Computed values

With ωB97X-D3(BJ), we obtain for the reactant complex of the gas-phase protolysis MoO2Cl2 + CH3CH(CH3)OH → MoO2(CH3CH(CH3)O)Cl + HCl (singlet) a r(Mo–Cl) of the scissile bond of 2.34 Å, a Mo–Cl Mayer BO (bond cleaved in the reaction) of 0.88, a r(H–O) of the scissile bond of 0.97 Å, a H–O Mayer BO (bond cleaved in the reaction) of 0.93, a r(Mo–O) for the bond made in the reaction of 2.27 Å and a MBO of the Mo–O bond that forms in the reaction of 0.30. With ωB97X-D3(BJ), we obtain for the reactant complex of the gas-phase abstraction MoCl5 + SiCl3 → MoCl4 + SiCl4 (triplet) a r(Mo–Cl) of the scissile bond of 2.22 Å, a Mo–Cl Mayer BO (bond cleaved in the reaction) of 1.14, a r(Si–Cl) for the bond made in the reaction of 3.86 Å and a MBO of the Si–Cl bond that forms in the reaction of 0.00. Calculations on the reactant complex (RC) for MoCl5 + (CH3)2NNH2 → Mo(CH3N(CH3)NH)Cl4 + HCl (protolysis, gas phase) (doublet) with ωB97X-D3(BJ) yield a r(Mo–Cl) of the scissile bond of 2.32 Å, a Mo–Cl Mayer BO (bond cleaved in the reaction) of 1.02, a r(H–N) of the scissile bond of 1.02 Å, a H–N Mayer BO (bond cleaved in the reaction) of 0.91, a r(Mo–N) for the bond made in the reaction of 2.14 Å and a MBO of the Mo–N bond that forms in the reaction of 1.04. Calculations on the product complex of the gas-phase reaction MoCl5 + Si(NH2)3 → MoCl4 + SiCl(NH2)3 (triplet; second reactant: a molecular model of a K centre, which is a threefold Si with an unpaired electron; surface modeled: silicon nitride) with ωB97X-V yield a r(Mo–Cl) of the scissile bond of 4.52 Å, a Mo–Cl Mayer BO (bond cleaved in the reaction) of 0.00, a r(Si–Cl) for the bond made in the reaction of 2.03 Å and a MBO of the Si–Cl bond that forms in the reaction of 1.25. With ωB97X-D3(BJ), we obtain for the gas-phase ligand exchange MoOCl4 + AlH3 → MoH(O)Cl3 + AlH2Cl a distance between the Mo and Cl atoms of the reacting bond in the first reactant of 2.27 Å, a Mayer's bond order for the reacting molybdenum-chlorine bond in the first-listed reactant of 1.09, a Mo Hirshfeld charge (first reactant) of 0.82 e, a R_Al–H (reacting bond in reactant 2) of 1.59 Å, a Mayer bond order of the second reactant's reacting aluminum–hydrogen bond of 0.95 and a Hirshfeld charge at the Al center of the second reactant of 0.49 e. Calculations on the ligand-exchange pathway from MoOCl<sub>4</sub> + SiH<sub>2</sub>I<sub>2</sub> to MoOCl<sub>3</sub>I + SiH<sub>2</sub>ClI in the gas phase with ωB97X-D3(BJ) yield a distance between the Mo and Cl atoms of the reacting bond in the first reactant of 2.27 Å, a Mayer's bond order for the reacting molybdenum-chlorine bond in the first-listed reactant of 1.09, a Mo Hirshfeld charge (first reactant) of 0.82 e, a R_Si–I (reacting bond in reactant 2) of 2.41 Å, a Mayer bond order of the second reactant's reacting silicon–iodine bond of 1.18 and a Hirshfeld charge at the Si center of the second reactant of 0.24 e. With ωB97X-D3(BJ), we obtain for the gas-phase reaction MoCl5 + cyclo[OSiH2OSiH2OSiH2OSiH2] → Mo(OSiH2OSiH2OSiH2OSiH2Cl)Cl4 (second reactant: a molecular model of a siloxane ring of four Si; surface modeled: silica) an internuclear distance R(Mo-Cl) of the ruptured bond in the reaction product of 5.94 Å, a product Mayer bond order for the broken molybdenum–chlorine bond of 0.00, a new Mo–O bond length in the product of 1.77 Å, a Mayer bond order of the new Mo-O bond in the product of 1.12, a new Si–Cl bond length in the product of 2.06 Å and a Mayer bond order of the new Si-Cl bond in the product of 1.15. With ωB97X-D3(BJ), we obtain for gaseous MoCl(OEt) (name: chloro(ethoxo)molybdenum) a distance between Mo and Cl of 2.293 Å, a distance between Mo and O of 1.879 Å and a θ_Cl-Mo-O of 135 °. With ωB97X-D3(BJ), we obtain for the pre-reaction complex of the gas-phase reaction MoOCl<sub>4</sub> + Si(OCH<sub>3</sub>)(OSiH<sub>3</sub>)<sub>3</sub> → MoO(CH<sub>3</sub>O)Cl<sub>3</sub> + SiCl(OSiH<sub>3</sub>)<sub>3</sub> (singlet; second reactant: a molecular model of a methoxy group; surface modeled: silica) a r(Mo–Cl) of the scissile bond of 2.31 Å, a Mo–Cl Mayer BO (bond cleaved in the reaction) of 0.99, a r(Si–O) of the scissile bond of 1.67 Å, a Si–O Mayer BO (bond cleaved in the reaction) of 0.99, a r(Mo–O) for the bond made in the reaction of 2.48 Å and a MBO of the Mo–O bond that forms in the reaction of 0.16. Calculations on the transition state of the gas-phase protolysis MoO2Cl2 + HI → MoO2ClI + HCl (singlet path) with ωB97X-D3(BJ) yield a Mo-Cl distance (breaking bond) of 2.48 Å, a Mayer bond order (MBO) of the Mo–Cl bond being broken of 0.66, a H-I distance (breaking bond) of 1.77 Å, a Mayer bond order (MBO) of the H–I bond being broken of 0.62, an interatomic distance R(Mo-I) of the incipient bond of 2.86 Å and a BO_Mayer(Mo–I) of the forming bond of 0.63. Calculations on the product complex of the gas-phase abstraction MoOCl4 + CH3 → MoOCl3 + CH3Cl (doublet) with ωB97X-D3(BJ) yield a r(Mo–Cl) of the scissile bond of 2.62 Å, a Mo–Cl Mayer BO (bond cleaved in the reaction) of 0.41, a r(C–Cl) for the bond made in the reaction of 1.79 Å and a MBO of the C–Cl bond that forms in the reaction of 0.91. With ωB97X-D3(BJ), we obtain for the gas-phase reaction MoOCl4 + Si(OH)2(OSiH3)2 → MoO(OSi(OH)(OSiH3)2)Cl3 + HCl (second reactant: a molecular model of a geminal silanol; surface modeled: silica) a distance between the Mo and Cl atoms of the reacting bond in the first reactant of 2.27 Å, a Mayer's bond order for the reacting molybdenum-chlorine bond in the first-listed reactant of 1.09, a Mo Hirshfeld charge (first reactant) of 0.82 e, a R_H–O (reacting bond in reactant 2) of 0.96 Å and a Mayer bond order of the second reactant's reacting hydrogen–oxygen bond of 0.93. Calculations on the gas-phase ligand exchange MoF6 + AlCl3 → MoClF5 + AlCl2F with ωB97X-D3(BJ) yield a d(Mo–Cl) of the new bond in the first product of 2.24 Å, a Mayer bond order of the first product's new molybdenum–chlorine bond of 1.19, a Hirshfeld atomic charge of molybdenum in product 1 of 1.06 e, an Al-F bond length in the second product (bond formed by the reaction) of 1.64 Å, a Mayer bond index for the Al-F bond formed in the second product of 1.15 and a Hirshfeld charge on Al in the second product of 0.64 e. Calculations on the gas-phase reaction MoCl5 + SiH3NHSiH3 → Mo(N(SiH3)2)Cl4 + HCl (second reactant: a molecular model of an imide bridge; surface modeled: silicon nitride) with ωB97X-D3(BJ) yield a distance between the Mo and Cl atoms of the reacting bond in the first reactant of 2.28 Å, a Mayer's bond order for the reacting molybdenum-chlorine bond in the first-listed reactant of 1.13, a Mo Hirshfeld charge (first reactant) of 0.65 e, a R_H–N (reacting bond in reactant 2) of 1.01 Å and a Mayer bond order of the second reactant's reacting hydrogen–nitrogen bond of 0.91. With ωB97X-D3(BJ), we obtain for the product complex of the gas-phase ligand exchange MoOCl3 + AlH(CH3)2 → MoH(O)Cl2 + Al(CH3)2Cl (doublet) a r(Mo–Cl) of the scissile bond of 2.48 Å, a Mo–Cl Mayer BO (bond cleaved in the reaction) of 0.59, a r(Al–H) of the scissile bond of 4.46 Å, an Al–H Mayer BO (bond cleaved in the reaction) of 0.00, a r(Mo–H) for the bond made in the reaction of 1.68 Å and a MBO of the Mo–H bond that forms in the reaction of 0.93. Calculations on the activated complex in the gas-phase reaction between MoCl<sub>5</sub> and HOSiH<sub>2</sub>OSiH<sub>2</sub>OH yielding Mo(OSiH<sub>2</sub>OSiH<sub>2</sub>OH)Cl<sub>4</sub> and HCl (doublet path; path: proton relay through the neighboring OH; second reactant: a molecular model of a pair of neighbouring silanols; surface modeled: silica) with ωB97X-D3(BJ) yield a Mo-Cl distance (breaking bond) of 2.46 Å, a Mayer bond order (MBO) of the Mo–Cl bond being broken of 0.75, a H-O distance (shorter breaking bond) of 1.03 Å, a H-O Mayer bond order (shorter breaking bond) of 0.74, a H-O distance (longer breaking bond) of 1.62 Å and a H-O Mayer bond order (longer breaking bond) of 0.11.